DFT results

r2SCAN+rVV10 gives Ir(111)-supported Mg4 cluster (most favorable lying-down configuration) a d_min(Mg-Mg) in the cluster of 3.05 Å, a shortest bond length to surface Ir of 2.55 Å, a Bader net charge on the supported cluster (positive = electron-deficient) of 4.97 e, a sum of the Hirshfeld spin moments of the cluster atoms of 0.0 μ_B and an energy to detach the cluster from the support with its shape held frozen (positive if bound) of 10.59 eV.
r2SCAN+rVV10 gives a 3-atom Mg cluster on bare MgO(100) (lowest flat-lying form) a d_min(Mg-Mg) in the cluster of 3.00 Å, a shortest bond length to surface O of 2.14 Å, a Bader net charge on the supported cluster (positive = electron-deficient) of 0.52 e, a sum of the Hirshfeld spin moments of the cluster atoms of 0.1 μ_B and an energy to detach the cluster from the support with its shape held frozen (positive if bound) of 1.67 eV.